hexagonal NbV2 (P6_3/mmc, #194), (10-10) facet, slab thickness = 4.4 Å by HSE06 -> work function φ 4.00 eV
tetragonal calcium copper oxychloride (I4/mmm, #139), (1 0 0) facet, slab thickness = 5.7 Å by r2SCAN -> density of states within about 0.2 eV of the Fermi energy 0.318 states/eV per atom
tetragonal CuAu5Sn4 (I4, #79) by BLYP (remark: doubtful: it includes the strain energy of another functional's geometry) -> heat of formation 0.08 eV per atom
monoclinic ZrSnS4 (C2/m, #12), neutral sulfur monovacancy (VS) (next to 2 Sn and 1 Zr), supercell of 36 atoms by LDA -> calculated widest band gap in the vicinity of the Fermi level 0.878 eV, calculated E_gap (HOMO-LUMO) 0.000 eV
trigonal TaRhP (P31m, #157), neutral phosphorus monovacancy (VP) (3-fold site), supercell of 27 atoms by HSE06 -> density of states within about 0.4 eV of the Fermi energy 0.465 states/eV per atom
SrCaAuAg, (110) film, about 8 Å thick by r2SCAN -> work function φ 2.68 eV
tetragonal MgLa2Sn9 (P4/mmm, #123), neutral tin monovacancy (VSn) (site 3 of 4), relative to the pure elements, supercell of 24 atoms by MS-PBEl (remark: doubtful: it includes the strain energy of another functional's geometry) -> formation enthalpy 1.29 eV
triclinic Zr5N2 (P-1, #2), hafnium atom occupying a zirconium lattice site (HfZr) (site 2 of 3), substitution level 1/20 by MACE-MPA-0 (machine-learned potential) -> ΔE_sub -0.05 eV
hexagonal Ti4Co3 (P6_3/m, #176), (0001) facet, slab thickness = 10.5 Å by PBEsol -> calculated Eg 0.00 eV
trigonal GaAl5 (P-3m1, #164), (10-10) facet, slab thickness = 4.9 Å by r2SCAN -> surface energy per unit area 0.94 J/m2
tetragonal TiAg3Zn12 (P4/mmm, #123) by r2SCAN -> density of states within about 0.4 eV of the Fermi energy 0.275 states/eV per atom
monoclinic Al3GaPSb3 (Pm, #6) by HSE06 -> calculated Eg 0.47 eV
InGa2Te3 (C2/m), sheet, 2 layers by rev-vdW-DF2 -> valence band maximum below the vacuum level 5.16 eV
Sn3SbBi3 (P-1), neutral Sn vacancy (site 2 of 3), 28-atom cell, from the pure elements by optB88-vdW (remark: doubtful: it includes the strain energy of another functional's geometry) -> formation enthalpy -0.20 eV
rhombohedral Ba2CaBiO6 (R-3, #148), (11-20) facet, slab thickness = 9.2 Å by r2SCAN -> surface energy per unit area 0.93 J/m2
monoclinic SnGe4Si (Cm, #8), (0 1 0) facet, 6.1-Å-thick slab passivated with hydrogen by HSE12s -> calculated Eg 2.02 eV
tetragonal RhPt2Zn (I4/mmm, #139), (1 0 0) facet, slab thickness = 7.7 Å by HSEsol (remark: doubtful: it includes the strain energy of another functional's geometry) -> surface energy per unit area 2.24 J/m2
hexagonal dinickel germanide (P6_3/mmc, #194) by MS-PBEl -> density of states within about 0.4 eV of the Fermi energy 0.564 states/eV per atom
monoclinic TiMoS2Se2 (Pm, #6), iodine atom occupying a sulfur lattice site (IS) (site 3 of 4), dopant: I, 12.5% by HISS -> density of states within about 0.4 eV of the Fermi energy 0.278 states/eV per atom
hexagonal Sc4P3Te (P6_3/mmc, #194), neutral interstitial tellurium (Te_i), supercell of 48 atoms by HSE06 -> density of states within about 0.4 eV of the Fermi energy 0.239 states/eV per atom
orthorhombic CoCuAl2 (Cmme, #67) by r2SCAN -> lattice parameter a 4.971 Å, lattice constant b 7.830 Å, c-axis lattice parameter 4.991 Å, density ρ 6.033 g/cc, mean nearest-neighbour (NN) spacing 2.480 Å, mean nearest-neighbour (NN) distance of copper for a coordination number of 8 2.489 Å
orthorhombic tin(II) telluride (Pnma, #62), lead atom occupying a tin lattice site (PbSn), substitution level 1/16 by rVV10 -> density of states within about 0.4 eV of the Fermi energy 0.084 states/eV per atom
orthorhombic zinc metasilicate (Pnma, #62), (1 0 0) facet, slab thickness = 9.8 Å by HSE06 -> mean nearest-neighbour (NN) spacing 1.785 Å, height difference between the highest and lowest nuclei in the film 9.324 Å, shortest interatomic contact 1.662 Å
ScPd5Ag2 (I4/mmm), (100) surface, 6.0 Å film by PBEsol -> surface energy per unit area 1.69 J/m2